First-principles data

1. third transition state for Si–N bond breaking in aqueous silicon nitride etching by H2O with the aid of H2SO4 (cluster model Si(NHSiH3)2(OH)-NHSiH3), 3 further explicit waters, etchant at 1 mol/L, its parts already together, associative path; at this point: 2 H transfers: ωB97M-V/SMD//B3LYP-D4 Si-N WBO (bond to leaving group) 0.53, intrinsic atomic orbital (IAO) charge on the Si center 1.76 e, charge of the departing N atom in the intrinsic atomic orbital basis -0.94 e
2. first transition state in the aqueous cleavage of the Si-N bond of Si(NH2)2-NH in the ring Si(NH2)2NH(SiH2NH) (a cluster model of silicon nitride) by F⁻, 3 further explicit waters, etchant at 1 mol/L, associative path; at this point: Si-F forms: ωB97M-V/SMD//B3LYP-D4 Si-N WBO (bond to leaving group) 0.71, intrinsic atomic orbital (IAO) charge on the Si center 1.72 e, charge of the departing N atom in the intrinsic atomic orbital basis -1.21 e, Wiberg index of the developing Si···F bond 0.12
3. the second intermediate in the aqueous cleavage of the Si-N bond of Si(OH)3-NHSiH3 (a cluster model of silicon nitride) by water (helped by ethylenediamine), 3 further explicit waters, etchant at 1 mol/L, associative path; at this point: adduct: ωB97M-V/SMD//B3LYP-D4 Si-N WBO (bond to leaving group) 0.35, intrinsic atomic orbital (IAO) charge on the Si center 1.84 e, charge of the departing N atom in the intrinsic atomic orbital basis -0.93 e
4. second transition state for NH3-assisted hydrolysis of the Si–N bond in the silicon nitride cluster model Si(NH2)2(OH)-NHSiH3 in aqueous solution, 3 further explicit waters, etchant at 1 mol/L, associative path; at this point: H transfer: ωB97M-V/SMD//B3LYP-D4 Si-N WBO (bond to leaving group) 0.74, intrinsic atomic orbital (IAO) charge on the Si center 1.75 e, charge of the departing N atom in the intrinsic atomic orbital basis -1.17 e
5. second intermediate in the aqueous cleavage of the Si-N bond of Si(NH2)2(OH)-NHSiH3 (a cluster model of silicon nitride) by HF with HCl, 3 further explicit waters, etchant at 1 mol/L, its parts already together, associative path; at this point: adduct: ωB97M-V/SMD//B3LYP-D4 Si-N WBO (bond to leaving group) 0.67, intrinsic atomic orbital (IAO) charge on the Si center 1.81 e, charge of the departing N atom in the intrinsic atomic orbital basis -1.20 e, Si-F Wiberg bond order (new bond) 0.49
6. first intermediate of Si-N bond cleavage by H3PO4 in the silicon nitride cluster model Si(NHSiH3)3-NH2 in water, 3 further explicit waters, etchant at 1 mol/L, associative path; at this point: adduct: ωB97M-V/SMD//B3LYP-D4 Si-N WBO (bond to leaving group) 0.41, intrinsic atomic orbital (IAO) charge on the Si center 1.70 e, charge of the departing N atom in the intrinsic atomic orbital basis -0.76 e, Si-O Wiberg bond order (new bond) 0.46
7. fifth transition state in the aqueous cleavage of the Si-N bond of Si(NH2)2F-NH2 (a cluster model of silicon nitride) by acid hydrolysis with H3O⁺, 3 further explicit waters, etchant at 1 mol/L, associative path; at this point: 3 H transfers: ωB97M-V/SMD//B3LYP-D4 Si-N WBO (bond to leaving group) 0.43, intrinsic atomic orbital (IAO) charge on the Si center 1.81 e, charge of the departing N atom in the intrinsic atomic orbital basis -0.75 e
8. the third transition state in the aqueous cleavage of the Si-N bond of Si(NHSiH3)2F-NHSiH3 (a cluster model of silicon nitride) by water (helped by H2PO4⁻), 3 further explicit waters, etchant at 1 mol/L, associative path; at this point: H transfer: ωB97M-V/SMD//B3LYP-D4 Si-N WBO (bond to leaving group) 0.72, intrinsic atomic orbital (IAO) charge on the Si center 1.76 e, charge of the departing N atom in the intrinsic atomic orbital basis -1.14 e
9. fourth transition state in the aqueous cleavage of the Si-N bond of Si(NH2)3-N(CH3)SiH3 (a cluster model of SiCN) by HF with H3O⁺, 3 further explicit waters, etchant at 1 mol/L, its parts already together, associative path; at this point: H transfer: ωB97M-V/SMD//B3LYP-D4 Si-N WBO (bond to leaving group) 0.54, intrinsic atomic orbital (IAO) charge on the Si center 1.76 e, charge of the departing N atom in the intrinsic atomic orbital basis -0.86 e
10. second intermediate in the aqueous cleavage of the Si-N bond of Si(NH2)2(OH)-NHSiH3 (a cluster model of silicon nitride) by two HF, 3 further explicit waters, etchant at 1 mol/L, its parts already together, associative path; at this point: adduct: ωB97M-V/SMD//B3LYP-D4 Si-N WBO (bond to leaving group) 0.80, intrinsic atomic orbital (IAO) charge on the Si center 1.84 e, charge of the departing N atom in the intrinsic atomic orbital basis -1.18 e, Si-F Wiberg bond order (new bond) 0.49
11. eighth transition state in the aqueous cleavage of the Si-N bond of Si(NH2)2F-NHSiH3 (a cluster model of silicon nitride) by H2O2 (keeping its O-O bond), 3 further explicit waters, etchant at 1 mol/L, associative path; at this point: Si-N breaks: ωB97M-V/SMD//B3LYP-D4 Si-N WBO (bond to leaving group) 0.07, intrinsic atomic orbital (IAO) charge on the Si center 1.84 e, charge of the departing N atom in the intrinsic atomic orbital basis -1.01 e
12. first intermediate of Si-N bond cleavage by NH2O⁻ in the silicon nitride cluster model Si(NHSiH3)2(OH)-NHSiH3 in aqueous solution, 3 further explicit waters, etchant at 1 mol/L, associative path; at this point: adduct: ωB97M-V/SMD//B3LYP-D4 Si-N WBO (bond to leaving group) 0.60, intrinsic atomic orbital (IAO) charge on the Si center 1.71 e, charge of the departing N atom in the intrinsic atomic orbital basis -1.16 e
13. third transition state in the aqueous cleavage of the Si-N bond of SiF3-N(SiH3)2 (a cluster model of silicon nitride) by HF with HCl, 3 further explicit waters, etchant at 1 mol/L, its parts already together, associative path; at this point: Si-O forms and H transfer: ωB97M-V/SMD//B3LYP-D4 Si-N WBO (bond to leaving group) 0.47, intrinsic atomic orbital (IAO) charge on the Si center 2.03 e, charge of the departing N atom in the intrinsic atomic orbital basis -1.11 e, Wiberg index of the developing Si···O bond 0.05
14. fourth intermediate in the aqueous cleavage of the Si-N bond of Si(NH2)3-NHSi(NH2)3 (a cluster model of silicon nitride) by HF with H3O⁺, 3 further explicit waters, etchant at 1 mol/L, its parts already together, associative path; at this point: adduct: ωB97M-V/SMD//B3LYP-D4 Si-N WBO (bond to leaving group) 0.61, intrinsic atomic orbital (IAO) charge on the Si center 1.76 e, charge of the departing N atom in the intrinsic atomic orbital basis -1.19 e
15. fifth transition state in the aqueous cleavage of the Si-N bond of Si(NH2)F2-NH2 (a cluster model of silicon nitride) by HF, 3 further explicit waters, etchant at 1 mol/L, associative path; at this point: Si-N breaks: ωB97M-V/SMD//B3LYP-D4 Si-N WBO (bond to leaving group) 0.06, intrinsic atomic orbital (IAO) charge on the Si center 2.00 e, charge of the departing N atom in the intrinsic atomic orbital basis -0.86 e
16. first intermediate in the aqueous cleavage of the Si-N bond of SiH(NH2)2-NHSiH3 (a cluster model of hydrogen-rich nitride or polysilazane) by water, 3 further explicit waters, in pure water, associative path; at this point: adduct: ωB97M-V/SMD//B3LYP-D4 Si-N WBO (bond to leaving group) 0.75, intrinsic atomic orbital (IAO) charge on the Si center 1.51 e, charge of the departing N atom in the intrinsic atomic orbital basis -1.18 e, Si-O Wiberg bond order (new bond) 0.56